Simulation summary

tetragonal Cu1 Ru4 Zr5 in P4/mmm, #123
functional: WC
electronic DOS in a window of about ±0.2 eV centered on the Fermi energy: 0.490 states/eV per atom

Zr6N2O in Pnnm, (001) surface, 4.9 Å film
functional: HISS
electronic DOS in a window of about ±0.2 eV centered on the Fermi energy: 0.480 states/eV per atom